{"compound": "the reaction 4 Ru(Me-amd)2(CO)2(g) + 3 SiCl4(g) + 10 H2(g) → Ru4Si3(s) + 8 CH3NCCH2(g) + 4 C2H4(g) + 8 CO(g) + 12 HCl(g) + 8 NH3(g)", "system": "Me-amd: N,N'-dimethylacetamidinate", "method": "RPBE//rev-vdW-DF2", "remark": "this method missed its lab check, putting depositions too far uphill", "E_elec(products) − E_elec(reactants) [eV]": 18.09, "Gibbs reaction energy at 200 °C, all gases at 1 bar each [eV]": -0.61, "Gibbs reaction energy at 300 °C, all gases at 1 bar each [eV]": -4.28, "Gibbs reaction energy at 400 °C, all gases at 1 bar each [eV]": -7.92}
{"compound": "amorphous ternary oxide containing indium and zinc in a mole ratio of 1 to 1", "system": "O atom (bonded to 1 In and 2 Zn; 3.20 Å from the defect) at interstitial H (charge -1; as H on metal; nearest metals Zn at 1.6 Å, Zn at 1.7 Å, In at 3.3 Å, Zn at 3.5 Å and In at 3.6 Å)", "method": "LAK on r²SCAN geometries", "remark": "such values missed their lab check; a learned potential made the glass; usually not the lowest form at this charge", "¹⁷O quadrupole coupling C_Q (eQV_zz/h) [MHz]": 4.83}
{"compound": "gaseous B(iPr)3", "system": "name: triisopropylborane", "method": "binary-encounter-Bethe (BEB) theory on Hartree-Fock orbitals with an ωB97M-V threshold", "remark": "not checked against measurements", "ionization rate constant Kiz for Maxwellian electrons at Te = 2 eV [m³/s]": 4.9e-16, "ionization rate constant Kiz for Maxwellian electrons at Te = 3 eV [m³/s]": 4.3e-15, "ionization rate constant Kiz for Maxwellian electrons at Te = 5 eV [m³/s]": 3e-14, "ionization rate constant Kiz for Maxwellian electrons at Te = 10 eV [m³/s]": 1.7e-13}
{"compound": "reaction Zn(C2H5)2(g) + 1/4 [CuCl]4(g) → Cu(s) + Zn(C2H5)Cl(g) + 1/2 C2H4(g) + 1/2 C2H6(g)", "method": "r²SCAN+rVV10//rev-vdW-DF2", "remark": "this method missed its lab check, putting depositions too far uphill", "E_elec(products) − E_elec(reactants) [eV]": -1.20, "Gibbs reaction energy at 200 °C, all gases at 1 bar each [eV]": -1.65, "Gibbs reaction energy at 300 °C, all gases at 1 bar each [eV]": -1.74, "Gibbs reaction energy at 400 °C, all gases at 1 bar each [eV]": -1.82}
{"compound": "reaction MoH2Cp2* → MoH2(cyclo[CCHCHCHCH])(Cp)* + H* on Mo(110) precovered with 6.8 O per nm²", "system": "1.75 nm² surface supercell", "method": "harmonic transition-state theory on RPBE//rev-vdW-DF2", "remark": "may be too fast, as any rise to the separated fragments isn't counted", "log10 of the probability of reaction per impinging gas molecule at 300 °C, provided the layer does not block it": -2.0}
{"compound": "Si-I", "system": "defect pair of a substitutional S dopant and a substitutional Zn dopant, charge +1, spin 1/2, about Cs symmetry, nucleus: Si with 4 Si at 2.35 to 2.36 Å, 3.81 Å from the atom with the most spin, mean of 2 alike, the higher in isotropic coupling's size of 2 such", "method": "hybrid DFT (HSE06)", "remark": "probably depends on the cell's size; the isotropic part lacks core polarization", "Si-29 contact hyperfine constant [MHz]": -5.64, "axial component b of the ²⁹Si hyperfine tensor (A∥ = a + 2b) [MHz]": -3.00}
{"compound": "ZnSe (F-43m) at a substitutional As doping level of 6.9×10²⁰ cm⁻³ (Se-site dopant fraction x = 3.12%)", "system": "periodically doped with neutral impurities, r2SCAN cell parameters from before doping, excluding SOC", "method": "TASK on r²SCAN geometries", "remark": "not checked against measurements", "theoretical undoped band-gap energy Eg0 [eV]": 2.813}
{"compound": "WZ Al0.86Sc0.14N(0001) between (0001)-oriented cobalt plates with no voltage across them", "system": "8 cation monolayers, zigzag-chain minority-cation order, hcp Co epitaxially strained to the film, abrupt interfaces, single-domain state", "method": "LDA on r²SCAN+rVV10 geometries", "remark": "the same calculation in r2SCAN+rVV10 missed its lab check; an electrode reconstructed; includes any change in the interface's bonding", "ΔΦB for electrons (P away from electrode − P toward electrode) [eV]": -0.19}
{"compound": "adsorbed rhodium cluster of 2 atoms on clean monoclinic WO3(001)", "system": "unreacted on the surface", "method": "HSE06+D3(BJ)//r²SCAN+rVV10", "remark": "the same calculation in r2SCAN+rVV10 missed its lab check; an atom lies within the surface; the program warned about an electronic state", "energy of the heaped or upright form relative to the flat-lying form [eV]": 0.26}
{"compound": "adsorbate-free Ta(110)", "system": "N atom (in C6H18N3Si; bonded to 2 C and Si) of reacted SiH(NMe2)3 (split into C6H18N3Si (on Ta) and H (on Ta)), areal coverage of 0.81 per square nanometer", "method": "PBEsol ΔSCF on r²SCAN+rVV10 geometries", "remark": "its lab check passed, but had no case like this; other products may be lower", "BE(N 1s) relative to the Fermi edge with single-line experimental calibration [eV]": 398.64}
{"compound": "BN", "space_group": "F-43m", "system": "interstitial H, net spin 1 μB at charge 0 and 0 μB at charge -1, in a metastable form at charge 0", "method": "HSE06 + one-dimensional multiphonon theory", "remark": "depends on where the coupling is taken; such values missed their lab check badly, and real capture can be far faster", "σn (direct multiphonon, 300 K, q = 0) [cm²]": 6.9e-16, "σn (direct multiphonon, 150 K, q = 0) [cm²]": 9.5e-16, "σn (direct multiphonon, 450 K, q = 0) [cm²]": 6.3e-16, "electron capture coefficient Cn at 300 K by direct multiphonon capture, initial charge state 0 [cm³/s]": 1.3e-08, "local Arrhenius activation energy of the electron-capture cross-section σn at about 300 K, trap charge 0 before capture [eV]": -0.01}
{"compound": "amorphous ternary oxide containing indium and gallium in a mole ratio of 2 to 1", "system": "O atom (bonded to 2 In and 1 Ga; 3.06 Å from the defect) at an O vacancy holding one H (charge +1; as H on metal; the missing O was bonded to 4 In; nearest metals In at 2.2 Å, In at 2.2 Å, In at 2.5 Å, In at 2.6 Å and Ga at 3.6 Å)", "method": "DFT (r2SCAN)", "remark": "such values missed their lab check; a learned potential made the glass; the sign means little, as η is near 1", "¹⁷O quadrupole coupling C_Q (eQV_zz/h) [MHz]": 3.97, "EFG asymmetry parameter η": 0.98}
{"compound": "freestanding (110)-oriented rutile TiO2 (P42/mnm) film 6 cation layers thick", "system": "2×1, bare, 2 Al for Ti and 1 O vacancy per cell (38 Å²), dopants in the cation layer just beneath the outermost one", "method": "r²SCAN on r²SCAN+rVV10 geometries", "remark": "the same calculation in r2SCAN+rVV10 missed its lab check", "Al segregation energy with respect to the middle of the slab (negative values favor segregation) [eV per Al]": 0.036}
{"compound": "amorphous ternary oxide containing gallium and zinc in a mole ratio of 2 to 1", "system": "O atom (bonded to 2 Ga and 1 Zn; 3.55 Å from the defect) at an O vacancy (charge +2; the missing O was bonded to 2 Ga and 1 Zn; nearest metals Ga at 1.9 Å, Ga at 2.1 Å, Zn at 2.5 Å, Ga at 3.4 Å and Ga at 3.5 Å)", "method": "DFT (r2SCAN)", "remark": "such values missed their lab check; a learned potential made the glass; the sign means little, as η is near 1", "¹⁷O quadrupole coupling C_Q (eQV_zz/h) [MHz]": -3.19, "EFG asymmetry parameter η": 0.93}
{"compound": "YAl3N4", "space_group": "Cm, monoclinic", "system": "Pd replacing Y, ordered alloy", "method": "r²SCAN with HSE06 band edges", "ZPL energy for hole capture by the -1 charge state [eV]": 2.05, "Franck-Condon shift dFC for capture of a hole by a center of charge -1 [eV]": 0.46, "average phonon energy ⟨ħω⟩ for hole trapping at a defect of charge -1 [meV]": 69, "lower limit of the Huang-Rhys parameter for hole capture at q = -1": 6.6, "classical barrier for nonradiative hole capture in charge state -1 [eV]": 1.40, "emission FWHM at 300 K for hole capture in charge state -1 [eV]": 0.45}
{"compound": "isolated Hf adatom on single-layer MoTe2", "method": "r²SCAN+rVV10", "remark": "this method missed its lab check on barriers; the adatom is metastable, as it's lower once it enters or rearranges the surface", "lowest-barrier direction's hop activation energy [eV]": 0.597}
{"compound": "surface reaction SiH2Cl2(ads) → SiH2Cl(ads) + Cl(ads) on Co/Si-terminated CoSi(100) initially covered with PF3 at 4.3 per nm²", "system": "1.17 nm² surface supercell", "method": "optB88-vdW//rev-vdW-DF2", "remark": "not checked against measurements", "reaction energy E_rxn, non-interacting separate adsorbates [eV]": -0.39}
{"compound": "wurtzite ZnO", "space_group": "P63mc, hexagonal", "system": "defect pair of Ag replacing Zn and a Zn-site vacancy, total magnetic moment 0 μB for q = -1 and 1 μB for q = -2", "method": "HSE06 + one-dimensional multiphonon theory", "remark": "other routes probably dominate; depends on where the coupling is taken; such values missed their lab check badly, and real capture can be far faster", "direct MPE hole capture cross section at 300 K (initial charge -2) [cm²]": 1.3e-15, "direct MPE hole capture cross section at 150 K (initial charge -2) [cm²]": 1e-15, "direct MPE hole capture cross section at 450 K (initial charge -2) [cm²]": 2.2e-15, "direct multiphonon rate coefficient for hole capture at T = 300 K into the defect with initial charge q = -2 [cm³/s]": 1.2e-08, "local Arrhenius activation energy of the cross-section for capturing a hole at charge -2, near 300 K [eV]": 0.02}
{"compound": "w-AlN", "system": "defect pair of Si replacing Al and a N-site vacancy, charge -1, Cs symmetry, local vibrational mode: the highest of 2, mostly of atoms other than the defect's Si, in a phonon gap", "method": "DFT (r2SCAN)", "KE(N)/KE(mode) for N at 1.86 Å from defect Si (higher ratio of 2 such atoms)": 0.27, "fraction of the mode's kinetic energy on an N atom 1.86 Å from the defect's Si (smaller fraction of 2 such atoms)": 0.11, "fraction of the mode's kinetic energy on a nearby N atom (larger contribution of 2 such atoms)": 0.08, "mode kinetic energy fraction on the smaller contributor of 2 nearby N atoms": 0.06, "fraction of the mode's kinetic energy localized on the defect's Si atom": 0.05}
{"compound": "MoSe2 (2H polytype, P63/mmc) containing 6.7×10²⁰ Fe atoms per cm³ on 4.17% of its Mo lattice sites", "system": "bulk, supercell with neutral dopants, fixed undoped r2SCAN+rVV10 lattice, Wyckoff site symmetry mm2, spin-orbit coupling omitted", "method": "LAK on r²SCAN+rVV10 geometries", "remark": "not checked against measurements; another form is close in energy, and other methods may prefer it", "shift due to doping of the lowest-lying minority-spin state of the split conduction band minimum (CBM) [eV]": -0.062, "spectral weight of the lowest minority-spin CBM-derived level [%]": 28, "doping-induced energy shift of the second-lowest CBM sublevel, minority spin [eV]": 0.003, "minority-spin spectral weight of the second-lowest level of the split conduction band edge [%]": 54}
{"compound": "(2×1)-reconstructed Si0.5Ge0.5(100) with each dimer atom capped by a single H", "system": "C atom (in C2H6Ga; bonded to 3 H and Ga; one of 2 alike) of the adsorbed product of the step Si-H* + GaMe3 → Si-GaMe2* + CH4, areal coverage of 0.82 per square nanometer", "method": "r²SCAN ΔSCF on r²SCAN+rVV10 geometries", "remark": "not checked against measurements; one random arrangement of the alloy; the product may have lower forms", "C 1s core-level shift relative to C bonded to 3 H and Ga in gas-phase GaMe3 [eV]": -1.04, "initial-state C 1s core-level binding-energy shift (reference: C bonded to 3 H and Ga in gaseous GaMe3) [eV]": 0.51, "final-state effect on the carbon 1s binding-energy shift relative to carbon bonded to 3 H and Ga in gas-phase trimethylgallium [eV]": -1.55}
{"compound": "monoclinic ZrO2", "system": "defect pair of N replacing O and N replacing O, charge -1, spin 1/2, on the O site with 4 Zr at a mean 2.21 Å and the O site with 4 Zr at a mean 2.21 Å, about Ci symmetry, nucleus: Zr with 6 O at 2.07 to 2.27 Å and 1 N at 2.27 Å, 2.27 Å from the atom with the most spin, mean of 2 alike", "method": "r²SCAN on HSE06 geometries", "remark": "this charge is never the stable one", "⁹¹Zr nuclear quadrupole coupling constant (NQCC) [MHz]": -20.0, "atomic spin population (Voronoi partitioning) [electrons]": 0.008}
{"compound": "EtSH adsorbed on bare amorphous Al2O3", "system": "non-dissociative adsorption, θ = 0.90 nm⁻²", "method": "rev-vdW-DF2//r²SCAN+rVV10", "remark": "not checked against measurements; one small patch, and a learned potential made the glass; at best metastable, as a reacted form is lower in r2SCAN+rVV10", "E_ads (negative for stable adsorption) [eV]": -1.11}
{"compound": "gaseous Mg(SiMe3)Cl", "system": "name: chloro(trimethylsilyl)magnesium", "method": "CCSD(T)//ωB97X-D3(BJ)", "remark": "not checked against measurements", "first vertical ionization energy [eV]": 8.62, "adiabatic ionization energy (AIE) [eV]": 7.95, "EA (adiabatic) [eV]": 0.65, "E(neutral) − E(anion) at the anion's equilibrium geometry [eV]": 1.27}
{"compound": "a-InGaZnO (In:Ga:Zn = 4:1:1)", "system": "In atom (bonded to 6 O at 2.08 to 2.31 Å), non-defective cell, melt-quench realization 7", "method": "HSE06 on r²SCAN geometries", "remark": "such values missed their lab check, which had only other elements; a learned potential made the glass", "¹¹⁵In quadrupole coupling C_Q (eQV_zz/h) [MHz]": -235}
{"compound": "gaseous RuH(Me-amd)2(CH3O)(CO)", "system": "Me-amd: N,N'-dimethylacetamidinate", "method": "ωB97X-D3(BJ)", "dipole moment [D]": 1.76}
{"compound": "a-InGaZnO (In:Ga:Zn = 1:4:1)", "system": "O atom (bonded to 1 In and 2 Ga at 1.86 to 2.11 Å), non-defective cell, melt-quench realization 6", "method": "HSE06 on r²SCAN geometries", "remark": "such values missed their lab check; a learned potential made the glass", "¹⁷O quadrupole coupling C_Q (eQV_zz/h) [MHz]": 6.02}
{"compound": "a-InGaZnO (In:Ga:Zn = 1:2:1)", "system": "O atom (bonded to 2 In and 2 Ga; 2.37 Å from the defect) at an O vacancy with two H 2.2 and 4.7 Å away (charge +2; as one H on metal and a hydroxyl; the missing O was bonded to 2 In, 1 Ga and 1 Zn; the metals nearest to the vacant site are Zn at 2.0 Å, Ga at 2.1 Å, In at 2.5 Å, In at 2.9 Å and Ga at 3.2 Å)", "method": "LAK on r²SCAN geometries", "remark": "such values missed their lab check; a learned potential made the glass", "¹⁷O quadrupole coupling C_Q (eQV_zz/h) [MHz]": -3.29}
{"compound": "monoclinic (P21/c) HfO2 with La on 6.25% of the cation sites and Ta on 6.25% of the cation sites", "system": "clamped to the polar phase's (001) plane at 0% biaxial strain, in its own lowest orientation, one quasi-random Hf28La2Ta2O64 cell", "method": "DFT (LDA)", "remark": "not checked against measurements", "energy difference from the polar Pca2_1 film, E − E_film(Pca2_1) [meV per formula unit]": -23.4}
{"compound": "amorphous ternary oxide containing indium and zinc in a mole ratio of 1 to 3", "system": "O atom (bonded to 1 In and 3 Zn; 3.71 Å from the defect) at an O vacancy with one H 2.1 Å away (charge -1; as H on metal; the missing O was bonded to 2 In and 2 Zn; the metals nearest to the vacant site are Zn at 1.7 Å, In at 2.0 Å, Zn at 2.3 Å, In at 2.6 Å and Zn at 2.6 Å)", "method": "HSE06 on r²SCAN geometries", "remark": "such values missed their lab check; a learned potential made the glass; it may ionize in a larger cell; metals trap two of the electrons, and in HSE06 such forms are almost never as stable as charge +1", "¹⁷O quadrupole coupling C_Q (eQV_zz/h) [MHz]": -2.96}
{"compound": "α-cristobalite SiO2(101) with 4.9 single silanols per nm²", "system": "reaction O-H* + Pd(acac)2 → O-Pd(acac)* + Hacac (first ligand exchange), 1.63 nm² cell", "method": "r²SCAN+rVV10", "remark": "this method missed its lab check on barriers", "Ea (from the adsorbed state) [eV]": 1.10, "ΔE‡ relative to separated reactants [eV]": -0.43, "reverse barrier from the adsorbed products [eV]": 0.40}
{"compound": "bare tetragonal SrTiO3(001), SrO-ended", "system": "ordered monolayer of the sulfonic acid C8H18O3S (R-SO3H → RSO3* + H*, R = octyl, H* on a surface anion), packing density 2.2 molecules/nm², 2 per supercell", "method": "rev-vdW-DF2", "remark": "not checked against measurements", "average reaction energy per adsorbate (uncoated surface and gas as reference, negative = favourable) [eV]": -3.46, "monolayer formation energy per unit area from the uncoated surface and the gas (negative if favourable) [eV/nm²]": -7.6}